{"formula": "BaIr2Sn2", "case": "(010) film, about 12 Å thick (on the ordered crystal's own axes)", "xc": "r2SCAN", "electron work function [eV]": 3.77}
{"formula": "Sc3RhAl3Sn2", "case": "(10-10)-oriented film, about 12 Å thick (on the ordered crystal's own axes), with Er for the outermost Sc", "xc": "PBEsol", "net spin moment [μ_B/atom]": 0.28}